With r2SCAN-D4//ωB97X-D3(BJ), we obtain for the gas-phase dissociation HfF4(NMe3) → HfF3(NMe3) + F (remark: not checked against measurements) a bond dissociation energy (BDE) at 0 K of 7.00 eV.
Calculations on CrO2H2 → CrO2H + H (gas phase) with PBE0-D3(BJ)//ωB97X-D3(BJ) (remark: not checked against measurements; the double hybrid and the other functionals disagree) yield a bond dissociation energy (BDE) at 0 K of 2.01 eV.
With B2GP-PLYP-D3(BJ)//ωB97X-D3(BJ), we obtain for the GeCl3 + SiCl3 dissociation channel of the isolated Ge(SiCl3)Cl3 molecule (remark: not checked against measurements) a bond dissociation energy (BDE) at 0 K of 2.99 eV.
Calculations on C2H5I → C2H5 + I (gas phase) (parent molecule: iodoethane) with ωB97M-V//ωB97X-D3(BJ) (remark: not checked against measurements) yield a bond dissociation energy (BDE) at 0 K of 2.28 eV.
With PBE0-D3(BJ)//ωB97X-D3(BJ), we obtain for the SiCl2(OH) + OH dissociation channel of the isolated SiCl2(OH)2 molecule (remark: not checked against measurements) a bond dissociation energy (BDE) at 0 K of 5.41 eV.
With B2GP-PLYP-D3(BJ)//ωB97X-D3(BJ), we obtain for the gas-phase dissociation GeMe3(Me-amd) → GeMe3 + Me-amd (Me-amd: N,N'-dimethylacetamidinato) (remark: not checked against measurements) a bond dissociation energy (BDE) at 0 K of 3.55 eV.
Calculations on the RuCl2 + NH2 dissociation channel of the isolated RuCl2(NH2) molecule with PBE0-D3(BJ)//ωB97X-D3(BJ) (remark: not checked against measurements) yield a bond dissociation energy (BDE) at 0 K of 2.17 eV.
With r2SCAN-D4//ωB97X-D3(BJ), we obtain for the gas-phase dissociation Hf(NMe2)2(OH) → Hf(NMe2)(OH) + NMe2 (remark: not checked against measurements) a bond dissociation energy (BDE) at 0 K of 4.00 eV.
With B2GP-PLYP-D3(BJ)//ωB97X-D3(BJ), we obtain for the (CF3)2CCH + H dissociation channel of the isolated (CF3)2C=CH2 molecule (parent molecule: hexafluoroisobutene) (remark: not checked against measurements) a bond dissociation energy (BDE) at 0 K of 4.81 eV.
Calculations on the gas-phase dissociation Ru(PF3)3 → Ru(PF3)2 + PF3 with B2GP-PLYP-D3(BJ)//ωB97X-D3(BJ) (remark: not checked against measurements; a ground state's spin is unsure) yield a bond dissociation energy (BDE) at 0 K of 2.05 eV.
Calculations on the gas-phase dissociation InCl2(NMe2) → InCl2 + NMe2 with ωB97M-V//ωB97X-D3(BJ) (remark: not checked against measurements) yield a bond dissociation energy (BDE) at 0 K of 2.37 eV.
Calculations on the loss of one Al atom from Al(NH2) to give NH2 in the gas phase with r2SCAN-D4//ωB97X-D3(BJ) (remark: not checked against measurements) yield a bond dissociation energy (BDE) at 0 K of 4.17 eV.
Calculations on the SnCl2 + H2O dissociation channel of the isolated SnCl2(OH2) molecule with ωB97M-V//ωB97X-D3(BJ) (remark: not checked against measurements) yield a bond dissociation energy (BDE) at 0 K of 0.66 eV.
With PBE0-D3(BJ)//ωB97X-D3(BJ), we obtain for the gas-phase dissociation n-C6H14 → CH3CH2CH2CH2CH2 + CH3 (parent molecule: hexane) (remark: not checked against measurements) a bond dissociation energy (BDE) at 0 K of 3.69 eV.
Calculations on the gas-phase dissociation BCl2(StBu) → BCl(StBu) + Cl with ωB97M-V//ωB97X-D3(BJ) (remark: not checked against measurements) yield a bond dissociation energy (BDE) at 0 K of 5.02 eV.
Calculations on C2F3I → CF2CI + F (gas phase) (parent molecule: trifluoroiodoethylene) with PBE0-D3(BJ)//ωB97X-D3(BJ) (remark: not checked against measurements) yield a bond dissociation energy (BDE) at 0 K of 4.81 eV.
With CCSD(T)//ωB97X-D3(BJ), we obtain for the gas-phase dissociation MoO2Cl(OMe) → MoO2(OMe) + Cl (remark: not checked against measurements; some of this molecule's thresholds have a large triples correction) a bond dissociation energy (BDE) at 0 K of 4.29 eV.
Calculations on the gas-phase dissociation Cu(vtms) → Cu + SiMe3(vinyl) (vtms: vinyltrimethylsilane) with B2GP-PLYP-D3(BJ)//ωB97X-D3(BJ) (remark: not checked against measurements) yield a bond dissociation energy (BDE) at 0 K of 0.41 eV.
With ωB97M-V//ωB97X-D3(BJ), we obtain for the gas-phase dissociation NiCl2(thf) → NiCl(thf) + Cl (thf: tetrahydrofuran) (remark: not checked against measurements) a bond dissociation energy (BDE) at 0 K of 3.37 eV.
Calculations on the gas-phase dissociation Zr(MeCp)Me(OMe) → Zr(MeCp)(OMe) + CH3 with PBE0-D3(BJ)//ωB97X-D3(BJ) (remark: not checked against measurements) yield a bond dissociation energy (BDE) at 0 K of 2.91 eV.
With ωB97M-V//ωB97X-D3(BJ), we obtain for the gas-phase dissociation TiF3(NMe2) → TiF2(NMe2) + F (remark: not checked against measurements) a bond dissociation energy (BDE) at 0 K of 5.72 eV.
With ωB97M-V//ωB97X-D3(BJ), we obtain for C2F5Cl → CF2ClCF2 + F (gas phase) (parent molecule: chloropentafluoroethane) (remark: not checked against measurements) a bond dissociation energy (BDE) at 0 K of 5.32 eV.
With CCSD(T)//ωB97X-D3(BJ), we obtain for the gas-phase dissociation BMe(NH2)2 → BMe(NH2) + NH2 (remark: not checked against measurements) a bond dissociation energy (BDE) at 0 K of 5.43 eV.
With r2SCAN-D4//ωB97X-D3(BJ), we obtain for CuClBr → CuBr + Cl (gas phase) (remark: not checked against measurements; the double hybrid and the other functionals disagree) a bond dissociation energy (BDE) at 0 K of 3.22 eV.
With ωB97M-V//ωB97X-D3(BJ), we obtain for Zn(SiCl3)Cl → Zn(SiCl3) + Cl (gas phase) (remark: not checked against measurements) a bond dissociation energy (BDE) at 0 K of 4.50 eV.
With r2SCAN-D4//ωB97X-D3(BJ), we obtain for the gas-phase dissociation Al(MeCp)Me → AlMe + MeCp (remark: not checked against measurements) a bond dissociation energy (BDE) at 0 K of 2.14 eV.
Calculations on the gas-phase dissociation Sb(SiMe3) → Sb + SiMe3 with ωB97M-V//ωB97X-D3(BJ) (remark: not checked against measurements) yield a bond dissociation energy (BDE) at 0 K of 2.39 eV.
With CCSD(T)//ωB97X-D3(BJ), we obtain for the gas-phase dissociation HNEtMe → CH3NHCHCH3 + H (parent molecule: ethylmethylamine) (remark: not checked against measurements) a bond dissociation energy (BDE) at 0 K of 3.88 eV.
With r2SCAN-D4//ωB97X-D3(BJ), we obtain for VO(OH)3 → V(OH)3 + O (gas phase) (remark: not checked against measurements) a bond dissociation energy (BDE) at 0 K of 6.73 eV.
With B2GP-PLYP-D3(BJ)//ωB97X-D3(BJ), we obtain for GeF(NH2)3 → Ge(NH2)3 + F (gas phase) (remark: not checked against measurements) a bond dissociation energy (BDE) at 0 K of 5.61 eV.
With r2SCAN-D4//ωB97X-D3(BJ), we obtain for the gas-phase dissociation AlHMe → AlMe + H (remark: not checked against measurements) a bond dissociation energy (BDE) at 0 K of 2.20 eV.
With PBE0-D3(BJ)//ωB97X-D3(BJ), we obtain for the gas-phase dissociation HfBr(NMe2) → Hf(NMe2) + Br (remark: not checked against measurements; the spin-orbit correction may lower a closed shell slightly too much) a bond dissociation energy (BDE) at 0 K of 4.55 eV.